Computed values

a-HfO₂ with a surface OH coverage of 6.7 per nm², reaction Ge2H6 → GeH2(GeH3)* + H*, 1.19 nm² slab cell, gas phase at 10 Pa / transition-state theory on rev-vdW-DF2//r2SCAN+rVV10 (remark: this method missed its lab check on sticking probabilities; one patch of a glass that a learned potential made; other bonds change too; with estimated vibrations) / lg(k/s⁻¹) for the reaction starting from the adsorbed state, 250 °C: -1.9